compound; system; method; remark; harmonic vibrational wavenumber ν̃ [cm⁻¹]
alpha-cristobalite SiO₂ (101) surface carrying 4.9 × 10¹⁴ single silanols/cm²; gain peak (mostly the C-H stretch of CH bonded to two C and Hf) in the infrared difference spectrum (after less before, reacting groups only, field normal to the surface, 20 cm-1 line width) of the step O-Hf(C5H5)2Cl* + H2O → O-Hf(C5H5)2(OH)* + HCl (earlier: HfCp2Cl2 binds at O-H and loses Cl as HCl), cell area 1.6 nm²; r²SCAN+rVV10; "such values missed their lab check in r2SCAN+rVV10; the product may have lower forms"; 3229